DFT results

DFT-HSE06 gives Nb_Ge in diamond-cubic germanium (at the measured lattice, charge -1, spin 1, about Td symmetry, nucleus: Ge with 3 Ge at 2.44 Å and 1 Nb at 2.53 Å, 2.53 Å from the atom with the most spin, mean of 4 alike) (remark: the isotropic part lacks core polarization) an isotropic ⁷³Ge hyperfine coupling a of 17.4 MHz and an axial ⁷³Ge hyperfine coupling b (A∥ = a + 2b) of 0.44 MHz.